At the PBEsol level, Pb2Hf2ZrO8 (C2/m) (at 5 GPa) shows a calculated band gap of 3.16 eV.

At the PBEsol level, ZnSnS2 (Pmmm) shows a calculated band gap of 0.00 eV.